Relaxed structures from a DFT study of these cases:
- interstitial B in Ta (P42/mnm)
- a neutral Ta vacancy in Ta (P42/mnm); the lowest of the inequivalent Ta sites
- B trapped at a vacancy in Ta (P42/mnm); the lowest of the inequivalent Ta sites
- B migration by the interstitial mechanism in Ta (P42/mnm)

They can include metastable forms, forms that only their symmetry keeps from distorting, and reference structures, such as a clean host or a free molecule. Many lattices were held, and may come from another functional. Learned potentials proposed many of the starting structures, and made any amorphous part.

A perfect crystal (Ta), loosely relaxed in PBEsol with the lattice free:
{"group": "P4_2/mnm", "cell": {"a": 10.13, "c": 5.286}, "sites": [["Ta", "2a", 0, 0, 0], ["Ta", "4f", 0.1051, 0.8949, 0.5], ["Ta", "8i", 0.0348, 0.6287, 0.5], ["Ta", "8i", 0.0671, 0.7391, 0], ["Ta", "8j", 0.1814, 0.1814, 0.2508]]}

A perfect crystal (Ta), loosely relaxed in RPBE with the lattice free:
{"group": "P4_2/mnm", "cell": {"a": 10.309, "c": 5.364}, "sites": [["Ta", "2a", 0, 0, 0], ["Ta", "4f", 0.1048, 0.8952, 0.5], ["Ta", "8i", 0.0346, 0.6286, 0.5], ["Ta", "8i", 0.0673, 0.7391, 0], ["Ta", "8j", 0.1812, 0.1812, 0.2506]]}

A perfect crystal (Ta), loosely relaxed in r2SCAN+rVV10 with the lattice free:
{"group": "P4_2/mnm", "cell": {"a": 10.202, "c": 5.299}, "sites": [["Ta", "2a", 0, 0, 0], ["Ta", "4f", 0.1051, 0.8949, 0.5], ["Ta", "8i", 0.0345, 0.6283, 0.5], ["Ta", "8i", 0.0674, 0.7392, 0], ["Ta", "8j", 0.1812, 0.1812, 0.2508]]}

A perfect crystal (Ta), loosely relaxed in r2SCAN with the lattice free:
{"group": "P4_2/mnm", "cell": {"a": 10.221, "c": 5.308}, "sites": [["Ta", "2a", 0, 0, 0], ["Ta", "4f", 0.1051, 0.8949, 0.5], ["Ta", "8i", 0.0345, 0.6282, 0.5], ["Ta", "8i", 0.0674, 0.7392, 0], ["Ta", "8j", 0.1812, 0.1812, 0.2507]]}

A supercell (1 B and 120 Ta atoms), relaxed in r2SCAN:
121
Lattice="10.2208 10.2208 0 -10.2208 10.2208 0 0 10.2208 10.6167" pbc="T T T"
Ta -0.696 2.668 0.047
Ta 0.681 7.55 0.04
Ta 2.671 9.538 0.038
Ta 7.551 10.918 0.046
Ta -7.538 9.533 0.057
Ta 0.013 10.207 0.074
Ta -2.656 10.943 0.084
Ta -0.721 12.876 0.084
Ta 0.686 17.761 0.059
Ta 0.003 20.439 0.065
Ta -3.555 13.777 1.115
Ta 3.241 6.978 1.309
Ta -1.843 8.365 1.349
Ta -8.386 12.071 1.339
Ta 1.857 12.063 1.348
Ta 6.952 13.493 1.306
Ta 3.26 17.179 1.312
Ta -1.853 18.609 1.339
B -2.19 12.41 1.984
Ta -2.45 5.799 2.604
Ta -4.424 7.808 2.599
Ta -5.846 12.683 2.572
Ta 4.424 12.671 2.601
Ta -7.807 14.65 2.611
Ta 2.412 14.642 2.601
Ta 5.1 15.341 2.595
Ta -5.173 15.393 2.642
Ta -2.462 16.068 2.573
Ta -4.431 18.026 2.61
Ta -0.365 3.792 2.702
Ta 0.349 6.404 2.708
Ta 1.15 9.072 2.749
Ta -6.408 9.886 2.695
Ta 3.816 9.872 2.707
Ta -3.749 10.647 2.71
Ta 6.429 10.584 2.701
Ta -0.429 13.97 2.711
Ta 0.335 16.628 2.697
Ta 1.076 19.366 2.725
Ta -1.07 21.51 2.724
Ta -0.845 11.064 2.865
Ta -3.231 13.453 3.908
Ta -1.855 8.33 4.007
Ta 1.894 12.072 4.007
Ta 6.962 13.482 3.965
Ta -6.968 17.188 3.99
Ta 3.249 17.19 3.962
Ta -1.85 18.597 3.986
Ta 1.846 22.289 3.986
Ta -5.423 11.548 5.226
Ta 4.773 11.534 5.247
Ta 4.034 14.266 5.227
Ta 1.301 14.969 5.244
Ta -1.328 15.643 5.227
Ta 6.177 16.406 5.228
Ta 5.473 19.141 5.242
Ta -6.169 14.252 5.253
Ta -8.904 14.962 5.277
Ta 8.907 15.669 5.25
Ta -4.03 16.389 5.252
Ta 0.678 17.762 5.349
Ta -4.74 19.125 5.274
Ta 2.68 19.762 5.347
Ta 0.703 7.521 5.38
Ta 2.701 9.517 5.377
Ta -2.629 10.885 5.389
Ta -0.663 12.849 5.39
Ta 0.007 20.435 5.364
Ta -2.662 21.127 5.355
Ta -0.683 23.102 5.356
Ta 0.042 10.179 5.463
Ta -3.249 13.473 6.606
Ta 6.963 13.482 6.597
Ta -6.952 17.17 6.638
Ta 3.255 17.184 6.604
Ta -1.849 8.356 6.663
Ta 1.867 12.069 6.663
Ta -1.852 18.591 6.651
Ta 1.854 22.292 6.651
Ta 4.416 12.668 7.887
Ta 2.433 14.653 7.898
Ta -5.103 15.324 7.919
Ta 5.098 15.344 7.88
Ta -2.438 16.02 7.905
Ta 7.775 16.028 7.89
Ta -4.424 17.994 7.928
Ta 5.787 18.008 7.897
Ta 4.423 22.88 7.904
Ta 2.447 24.864 7.93
Ta -0.358 14.019 8.014
Ta 0.345 16.648 8.002
Ta 1.073 19.37 8.037
Ta -6.415 20.093 8.025
Ta 3.793 20.096 8
Ta -3.79 20.786 8.01
Ta 6.422 20.799 8.013
Ta -1.067 21.509 8.042
Ta -0.344 24.233 8.012
Ta 0.351 26.857 8.027
Ta 1.087 9.135 8.068
Ta -1.068 11.289 8.059
Ta -3.233 23.677 9.197
Ta 1.845 12.07 9.297
Ta -3.262 13.483 9.279
Ta -6.956 17.176 9.297
Ta 3.243 17.196 9.269
Ta -1.863 18.606 9.297
Ta 8.37 18.599 9.297
Ta 1.837 22.302 9.297
Ta 3.973 14.294 10.521
Ta 6.148 16.467 10.522
Ta -5.475 21.791 10.541
Ta -1.35 25.916 10.543
Ta 1.291 14.982 10.559
Ta -1.321 15.688 10.564
Ta -4.038 16.414 10.552
Ta -4.724 19.163 10.565
Ta 5.46 19.15 10.557
Ta 4.752 21.762 10.562
Ta 4.027 24.481 10.551
Ta 1.279 25.167 10.568

A supercell (1 B and 120 Ta atoms), relaxed in r2SCAN:
121
Lattice="10.2208 10.2208 0 -10.2208 10.2208 0 0 10.2208 10.6167" pbc="T T T"
Ta -1.315 5.472 0.027
Ta -4.043 6.176 0.04
Ta -4.806 8.888 0.025
Ta 5.448 8.911 0.046
Ta 2.64 9.557 0.009
Ta -5.518 11.525 0.045
Ta 4.725 11.527 0.019
Ta 4.028 14.252 0.043
Ta 1.305 4.777 0.05
Ta -6.2 14.272 0.069
Ta 1.295 14.926 0.066
Ta -1.322 15.661 0.052
Ta -4.045 16.41 0.064
Ta 3.249 6.982 1.349
Ta -1.908 8.353 1.298
Ta -8.393 12.072 1.328
Ta -3.31 13.488 1.311
Ta 6.995 13.495 1.316
Ta 3.242 17.174 1.332
Ta -1.856 18.57 1.32
Ta 1.822 12.073 1.392
Ta -1.391 11.217 2.452
Ta -0.354 3.817 2.603
Ta 0.347 6.466 2.621
Ta 1.059 9.259 2.626
Ta -6.479 9.86 2.618
Ta 6.465 10.548 2.619
Ta -3.92 10.551 2.589
Ta 4.544 12.682 2.649
Ta -0.324 13.932 2.591
Ta 0.348 16.612 2.615
Ta 1.05 19.349 2.595
Ta -1.056 21.515 2.591
Ta -2.437 5.813 2.683
Ta -4.453 7.772 2.688
Ta 3.834 9.889 2.653
Ta -5.838 12.673 2.691
Ta -7.798 14.66 2.702
Ta 2.48 14.684 2.721
Ta -5.122 15.336 2.699
Ta 5.13 15.342 2.691
Ta -2.428 15.99 2.697
Ta -4.417 17.99 2.696
B 0.459 11.618 3.315
Ta -1.886 8.377 3.965
Ta -3.277 13.462 3.981
Ta 7.018 13.505 3.991
Ta -6.96 17.192 4.003
Ta 3.262 17.186 4.008
Ta -1.841 18.571 3.963
Ta 1.845 22.291 3.973
Ta 2.286 12.237 4.157
Ta 0.013 10.254 5.243
Ta -2.689 10.902 5.241
Ta -0.648 12.855 5.21
Ta 0.686 7.601 5.262
Ta 2.707 9.554 5.308
Ta -1.296 15.628 5.344
Ta 8.923 15.71 5.343
Ta 0.686 17.75 5.272
Ta -4.731 19.12 5.347
Ta 2.663 19.748 5.29
Ta 0.012 20.433 5.265
Ta -2.626 21.135 5.255
Ta -0.657 23.122 5.26
Ta -5.478 11.533 5.35
Ta 4.862 11.547 5.374
Ta -6.184 14.262 5.364
Ta 4.111 14.299 5.399
Ta -8.9 15.007 5.355
Ta 1.357 14.97 5.377
Ta -4.023 16.384 5.355
Ta 6.2 16.419 5.37
Ta 5.451 19.131 5.357
Ta -1.847 8.386 6.628
Ta -3.233 13.473 6.626
Ta 6.993 13.498 6.638
Ta -6.96 17.185 6.64
Ta -1.844 18.577 6.619
Ta 1.862 22.293 6.638
Ta 1.857 12.06 6.707
Ta 3.26 17.191 6.659
Ta 1.066 9.145 7.911
Ta -1.081 11.295 7.886
Ta -0.36 14.018 7.912
Ta 0.364 16.639 7.937
Ta 1.071 19.37 7.922
Ta -6.416 20.066 7.947
Ta -3.797 20.79 7.88
Ta 6.418 20.803 7.908
Ta -1.068 21.515 7.878
Ta -0.354 24.247 7.91
Ta 0.357 26.868 7.903
Ta 4.438 12.669 8.028
Ta 2.452 14.655 8.032
Ta -5.109 15.323 7.998
Ta 5.118 15.346 8.023
Ta -2.438 16.013 7.981
Ta 7.787 16.036 8.005
Ta -4.416 17.986 7.994
Ta 5.799 18.011 8.013
Ta 3.789 20.095 7.955
Ta 4.425 22.889 7.995
Ta 2.437 24.863 8.011
Ta 1.838 12.064 9.29
Ta -3.259 13.483 9.29
Ta -6.963 17.166 9.304
Ta 3.254 17.201 9.324
Ta -1.846 18.583 9.254
Ta 8.367 18.604 9.272
Ta 1.836 22.286 9.288
Ta -3.277 23.722 9.293
Ta -0.049 20.448 10.54
Ta -2.74 21.111 10.493
Ta -0.736 23.085 10.536
Ta -0.018 10.211 10.564
Ta -0.689 12.89 10.569
Ta 0.672 17.796 10.599
Ta -7.587 19.736 10.577
Ta 7.536 21.131 10.571
Ta 0.673 27.962 10.573

A supercell (119 Ta atoms), relaxed in r2SCAN:
119
Lattice="10.2208 10.2208 0 -10.2208 10.2208 0 0 10.2208 10.6167" pbc="T T T"
Ta -6.15 14.253 0.072
Ta 3.282 6.98 1.278
Ta -1.855 8.366 1.305
Ta -8.363 12.051 1.289
Ta 1.832 12.086 1.317
Ta -3.272 13.483 1.3
Ta 6.964 13.496 1.288
Ta 3.252 17.181 1.304
Ta -1.862 18.587 1.309
Ta -0.352 3.796 2.615
Ta -2.433 5.796 2.619
Ta 0.356 6.423 2.617
Ta -4.424 7.779 2.633
Ta 1.07 9.153 2.632
Ta -6.425 9.869 2.628
Ta 3.796 9.869 2.633
Ta -3.802 10.581 2.625
Ta 6.419 10.58 2.636
Ta -1.078 11.297 2.629
Ta -5.806 12.67 2.641
Ta 4.415 12.67 2.618
Ta -0.352 14.017 2.647
Ta -7.793 14.653 2.597
Ta 5.107 15.337 2.609
Ta -2.433 16.017 2.64
Ta 0.357 16.644 2.645
Ta -4.424 18 2.627
Ta 1.07 19.374 2.63
Ta -1.078 21.518 2.633
Ta 2.428 14.653 2.661
Ta -5.114 15.337 2.65
Ta 1.832 22.307 3.944
Ta -1.861 8.366 3.952
Ta 1.858 12.051 3.972
Ta -3.258 13.496 3.972
Ta 6.949 13.483 3.96
Ta -6.969 17.181 3.957
Ta 3.282 17.201 3.982
Ta -1.854 18.587 3.956
Ta 4.071 14.253 5.187
Ta 0.674 7.543 5.286
Ta 2.661 9.519 5.288
Ta -0.024 10.206 5.283
Ta -2.68 10.912 5.287
Ta -5.471 11.545 5.289
Ta 4.746 11.541 5.315
Ta -0.673 12.895 5.306
Ta -6.191 14.269 5.292
Ta -8.922 14.976 5.269
Ta -1.266 15.677 5.286
Ta 8.887 15.684 5.29
Ta -4.028 16.408 5.293
Ta 6.165 16.395 5.287
Ta 0.687 17.766 5.297
Ta -4.761 19.138 5.286
Ta 5.447 19.137 5.298
Ta 2.644 19.786 5.28
Ta -0.016 20.452 5.29
Ta -2.68 21.131 5.29
Ta -0.721 23.122 5.287
Ta 1.39 14.955 5.421
Ta -1.878 8.356 6.615
Ta 1.785 11.981 6.638
Ta -3.235 13.488 6.612
Ta 6.855 13.493 6.612
Ta -6.964 17.179 6.607
Ta 3.216 17.29 6.625
Ta -1.849 18.588 6.618
Ta 1.833 22.308 6.614
Ta 1.051 9.153 7.939
Ta -1.086 11.306 7.939
Ta 4.245 12.768 7.939
Ta -0.271 14.029 7.939
Ta -5.102 15.338 7.938
Ta 4.88 15.348 7.937
Ta -2.413 16.017 7.938
Ta 7.699 15.991 7.938
Ta 0.381 16.618 7.939
Ta -4.425 18.018 7.939
Ta 5.776 17.967 7.938
Ta 1.049 19.369 7.939
Ta -6.44 20.125 7.939
Ta 3.79 20.096 7.939
Ta 6.419 20.788 7.939
Ta -3.844 20.856 7.939
Ta -1.097 21.52 7.939
Ta 4.419 22.895 7.938
Ta -0.393 24.246 7.939
Ta 2.427 24.874 7.938
Ta 0.316 26.864 7.939
Ta 1.785 11.98 9.24
Ta -3.235 13.488 9.265
Ta -6.965 17.179 9.27
Ta 3.216 17.291 9.252
Ta -1.849 18.588 9.26
Ta 8.343 18.576 9.263
Ta 1.833 22.308 9.264
Ta -3.366 23.714 9.265
Ta 1.391 14.955 10.454
Ta -0.672 12.895 10.572
Ta -1.266 15.677 10.59
Ta -4.028 16.408 10.583
Ta 6.165 16.395 10.589
Ta 0.687 17.765 10.581
Ta -4.761 19.137 10.592
Ta 5.447 19.138 10.579
Ta -7.56 19.739 10.59
Ta 2.644 19.786 10.597
Ta 10.197 20.426 10.595
Ta -0.016 20.452 10.588
Ta -2.68 21.131 10.588
Ta 7.541 21.133 10.591
Ta -5.475 21.762 10.562
Ta 4.75 21.766 10.588
Ta -0.721 23.122 10.592
Ta 4.03 24.49 10.583
Ta 1.299 25.196 10.607
Ta -1.335 25.904 10.586
Ta 0.674 27.984 10.592

A supercell (1 B and 119 Ta atoms), relaxed in r2SCAN:
120
Lattice="10.2208 10.2208 0 -10.2208 10.2208 0 0 10.2208 10.6167" pbc="T T T"
Ta 1.294 4.704 0.014
Ta -1.315 5.395 0.008
Ta -4.041 6.178 0.01
Ta -4.824 8.905 0.009
Ta 5.516 8.927 0.015
Ta -5.515 11.515 0.015
Ta 4.825 11.537 0.009
Ta -6.192 14.249 0.012
Ta 4.042 14.264 0.009
Ta 1.316 15.047 0.008
Ta -1.293 15.737 0.014
Ta -4.028 16.414 0.012
B 0 20.441 0.633
Ta 3.257 6.962 1.325
Ta -1.858 8.365 1.322
Ta -8.368 12.068 1.33
Ta 1.859 12.077 1.322
Ta 7.022 13.423 1.321
Ta -3.256 13.481 1.325
Ta 3.2 17.239 1.321
Ta -1.851 18.594 1.329
Ta -0.359 3.779 2.606
Ta -2.448 5.79 2.648
Ta 0.347 6.412 2.645
Ta 1.076 9.147 2.624
Ta -6.443 9.862 2.608
Ta 3.809 9.875 2.644
Ta -3.808 10.567 2.644
Ta 6.443 10.58 2.607
Ta -1.075 11.296 2.624
Ta -0.346 14.03 2.645
Ta 2.449 14.652 2.648
Ta 0.36 16.664 2.607
Ta 1.049 19.394 2.632
Ta -1.048 21.489 2.632
Ta -4.433 7.773 2.65
Ta -5.797 12.658 2.672
Ta 4.433 12.669 2.65
Ta -7.784 14.643 2.671
Ta -5.11 15.332 2.659
Ta 5.111 15.331 2.654
Ta -2.436 16.019 2.671
Ta -4.423 18.005 2.671
Ta -1.85 8.372 3.964
Ta 1.851 12.07 3.964
Ta -3.257 13.48 3.986
Ta 6.972 13.472 3.978
Ta -6.963 17.183 3.986
Ta 3.25 17.191 3.978
Ta -1.854 18.588 3.977
Ta 1.854 22.296 3.977
Ta 0.683 7.557 5.291
Ta 2.667 9.539 5.292
Ta 0 10.221 5.268
Ta -2.666 10.904 5.292
Ta -5.459 11.533 5.336
Ta 4.757 11.533 5.307
Ta -0.682 12.886 5.291
Ta -6.182 14.261 5.327
Ta 4.037 14.259 5.312
Ta -8.907 14.983 5.335
Ta 1.312 14.978 5.306
Ta -1.313 15.68 5.335
Ta 8.909 15.686 5.305
Ta -4.038 16.402 5.327
Ta 6.185 16.404 5.312
Ta 0.683 17.773 5.298
Ta -4.761 19.13 5.336
Ta 5.465 19.13 5.307
Ta 2.67 19.759 5.298
Ta 0.001 20.442 5.305
Ta -2.669 21.125 5.298
Ta -0.682 23.111 5.297
Ta -1.853 8.367 6.642
Ta 1.854 12.075 6.642
Ta -3.247 13.469 6.639
Ta 6.97 13.474 6.633
Ta -6.973 17.195 6.64
Ta 3.252 17.189 6.633
Ta -1.85 18.593 6.645
Ta 1.851 22.291 6.645
Ta 1.075 9.147 7.864
Ta -1.075 11.296 7.864
Ta 4.432 12.662 7.969
Ta -0.363 13.999 7.987
Ta 2.441 14.652 7.968
Ta -5.11 15.332 7.982
Ta 5.111 15.332 7.967
Ta -2.449 16.013 7.984
Ta 7.781 16.011 7.968
Ta 0.345 16.634 7.955
Ta -4.43 17.993 7.984
Ta 5.789 18.001 7.969
Ta 1.076 19.367 7.954
Ta -6.443 20.08 7.987
Ta 3.808 20.099 7.956
Ta -3.807 20.786 7.955
Ta 6.443 20.804 7.987
Ta -1.075 21.517 7.954
Ta 4.431 22.892 7.984
Ta -0.344 24.25 7.956
Ta 2.45 24.871 7.984
Ta 0.363 26.885 7.987
Ta 1.907 12.126 9.284
Ta -3.217 13.441 9.303
Ta -7.002 17.222 9.303
Ta 3.26 17.18 9.3
Ta 8.315 18.537 9.284
Ta -1.855 18.59 9.287
Ta 1.856 22.294 9.287
Ta -3.259 23.704 9.3
Ta -0.625 12.719 10.598
Ta 0.684 17.756 10.607
Ta -7.72 19.814 10.599
Ta 2.687 19.755 10.607
Ta 0 20.442 10.603
Ta -2.686 21.129 10.606
Ta 7.721 21.07 10.598
Ta -0.683 23.128 10.607
Ta 0.625 28.164 10.597

A supercell (1 B and 119 Ta atoms), relaxed in r2SCAN:
120
Lattice="10.2208 10.2208 0 -10.2208 10.2208 0 0 10.2208 10.6167" pbc="T T T"
Ta -4.017 6.168 0.043
Ta -4.776 8.906 0.028
Ta 5.504 8.93 0.028
Ta -5.486 11.536 0.029
Ta 4.799 11.535 0.038
Ta -6.213 14.262 0.044
Ta 4.063 14.262 0.046
Ta 1.317 14.994 0.035
Ta -1.308 15.707 0.032
Ta -4.037 16.409 0.042
Ta 1.237 4.634 0.057
Ta -1.313 5.295 0.064
B -0.79 2.659 0.457
Ta 3.258 6.952 1.324
Ta -1.859 8.358 1.312
Ta -8.396 12.12 1.309
Ta 1.863 12.06 1.318
Ta -3.251 13.489 1.329
Ta 7.003 13.499 1.325
Ta 3.243 17.198 1.325
Ta -1.837 18.686 1.309
Ta -0.368 3.791 2.601
Ta 0.345 6.405 2.624
Ta 1.078 9.142 2.588
Ta -6.442 9.891 2.601
Ta 3.81 9.869 2.605
Ta -3.808 10.586 2.61
Ta 6.443 10.591 2.576
Ta -1.07 11.292 2.591
Ta -0.352 14.022 2.629
Ta 0.357 16.657 2.606
Ta 1.046 19.403 2.571
Ta -1.071 21.567 2.564
Ta -2.445 5.814 2.675
Ta -4.435 7.793 2.679
Ta -5.799 12.683 2.681
Ta 4.439 12.664 2.685
Ta 2.445 14.643 2.682
Ta -7.783 14.658 2.679
Ta -5.1 15.342 2.681
Ta 5.114 15.339 2.685
Ta -2.428 16.043 2.683
Ta -4.416 18.011 2.681
Ta -1.843 8.385 3.951
Ta 1.856 12.072 3.968
Ta -3.253 13.492 3.994
Ta 6.971 13.496 3.985
Ta -6.957 17.186 3.989
Ta 3.252 17.179 3.989
Ta -1.848 18.608 3.957
Ta 1.847 22.298 3.953
Ta 0.006 10.221 5.238
Ta -2.67 10.917 5.248
Ta 0.688 7.544 5.267
Ta 2.675 9.527 5.267
Ta -5.473 11.534 5.335
Ta 4.752 11.534 5.347
Ta -0.679 12.896 5.305
Ta -8.908 14.973 5.346
Ta 8.905 15.681 5.339
Ta 0.677 17.764 5.275
Ta -4.751 19.129 5.342
Ta 5.46 19.132 5.344
Ta 2.659 19.752 5.264
Ta -0.004 20.444 5.26
Ta -2.674 21.136 5.261
Ta -0.683 23.114 5.273
Ta -6.179 14.261 5.354
Ta 4.036 14.26 5.35
Ta 1.308 14.972 5.35
Ta -1.316 15.675 5.357
Ta -4.03 16.405 5.35
Ta 6.181 16.407 5.354
Ta -1.86 8.377 6.617
Ta 1.871 12.042 6.646
Ta 6.97 13.486 6.638
Ta -6.96 17.18 6.637
Ta 3.241 17.18 6.637
Ta -1.843 18.593 6.633
Ta 1.851 22.284 6.629
Ta -3.271 13.469 6.653
Ta -1.09 11.237 7.797
Ta 1.063 9.149 7.906
Ta 0.335 16.578 7.927
Ta 1.068 19.341 7.905
Ta -6.424 20.096 7.936
Ta 3.797 20.077 7.92
Ta -3.795 20.794 7.922
Ta 6.426 20.784 7.933
Ta -1.069 21.504 7.912
Ta -0.354 24.24 7.931
Ta 0.356 26.867 7.931
Ta 4.437 12.678 7.998
Ta 2.415 14.632 8.01
Ta -5.107 15.335 7.999
Ta 5.107 15.336 8.003
Ta -2.431 15.999 8.024
Ta 7.784 16.036 7.998
Ta -4.419 18 8
Ta 5.79 17.995 7.994
Ta 4.429 22.879 8.001
Ta 2.445 24.86 8.001
Ta -0.387 13.917 8.111
Ta 1.902 12.085 9.284
Ta -3.264 13.504 9.313
Ta -6.969 17.193 9.298
Ta 3.246 17.156 9.3
Ta -1.851 18.565 9.279
Ta 8.377 18.657 9.266
Ta 1.853 22.273 9.275
Ta -3.254 23.711 9.301
Ta -0.015 10.382 10.526
Ta 0.671 17.701 10.575
Ta 2.676 19.732 10.573
Ta -7.596 19.771 10.575
Ta 0.004 20.417 10.57
Ta -2.671 21.125 10.577
Ta 7.636 21.241 10.554
Ta -0.678 23.108 10.584
Ta 0.663 28.043 10.573
